DFT results

r²SCAN run on monoclinic MgSnZn₂O₄ (space group Cm, No. 8), (010) surface, 6.7 Å thick film finished: surface energy = 0.5 J/m²
optB86b-vdW run on monoclinic Sn₃TeSe₃ (space group P2₁/m, No. 11), (100) surface, 8.8 Å thick film (remark: doubtful: it includes the strain energy of another functional's geometry) finished: surface energy = 0.3 J/m²
PBEsol run on tetragonal Sc₃Ni₂Ga (space group P4/mmm, No. 123), (110) surface, 9.0 Å thick film finished: surface energy = 1.4 J/m²
PET-OMAD-S (machine-learned potential) run on hexagonal Mg₃Y₃CuSi₂ (space group P6̄2m, No. 189), (101̄0) surface, 6.2 Å thick film finished: surface energy = 1.3 J/m²
HSE06 run on orthorhombic Y₃Ir (space group Pnma, No. 62), (100) surface, 7.2 Å thick film (remark: doubtful: it includes the strain energy of another functional's geometry) finished: surface energy = 1.3 J/m²
HSE06 run on monoclinic Si₅CGe₄ (space group Cm, No. 8), (010) surface, 3.7 Å thick film (remark: doubtful: it includes the strain energy of another functional's geometry) finished: surface energy = 1.0 J/m²
PET-OMat-S (machine-learned potential) run on PtAuAg2 (space group R-3m), (11-20) surface, 8.4 Å film finished: surface energy = 1.1 J/m²
PBEsol run on tetragonal Rb₂TeBr₄I₂ (space group I4/m, No. 87), (101) surface, 12.7 Å thick film finished: surface energy = 0.1 J/m²
N12 run on monoclinic Ag₂SiSe₃ (space group P2₁/c, No. 14), (010) surface, 3.4 Å thick film (remark: doubtful: it includes the strain energy of another functional's geometry) finished: surface energy = 0.2 J/m²
r2SCAN+SOC run on tetragonal Ta₈Au (space group I4/mmm, No. 139), (110) surface, 20.4 Å thick film (remark: doubtful: it includes the strain energy of another functional's geometry) finished: surface energy = 3.0 J/m²
PBEsol run on hexagonal PdPtGe (space group P6₃mc, No. 186), (101̄0) surface, 10.6 Å thick film finished: surface energy = 1.9 J/m²
r²SCAN run on MoCu (space group P4/mmm), (101) surface, 8.7 Å film finished: surface energy = 2.3 J/m²
PBEsol run on tetragonal WCo₈ (space group I4/mmm, No. 139), (001) surface, 3.5 Å thick film finished: surface energy = 3.1 J/m²
r²SCAN run on tetragonal VCo₄Al₅ (space group P4/mmm, No. 123), (101) surface, 11.0 Å thick film (remark: doubtful) finished: surface energy = 2.5 J/m²
PET-OMAD-S (machine-learned potential) run on NbIr8 (space group I4/mmm), (110) surface, 11.6 Å film finished: surface energy = 2.8 J/m²
HSE06 run on Sc3Pd2Cu (space group P-3m1), (10-10) surface, 8.0 Å film (remark: doubtful: it includes the strain energy of another functional's geometry) finished: surface energy = 1.4 J/m²